{"compound": "Ge(110), with one H on each top Ge atom", "system": "etch step (*Ge)(*GeH)2GeH + HF(g) + H2O(g) → (*GeH)2GeHF + *GeH + H2O(g) (HF breaking the Ge-Ge back bond, with H2O as the proton's relay), 1.36 nm² cell", "method": "r²SCAN+rVV10", "remark": "not checked against measurements", "coadsorption energy E_coads of both reactant molecules (negative = bound) [eV]": -0.71, "reaction energy ΔEr (free reactants → free products) [eV]": 0.20, "adsorbed product complex energy with respect to the isolated reactants [eV]": 0.10, "desorption energy E_des of the volatile product [eV]": 0.10}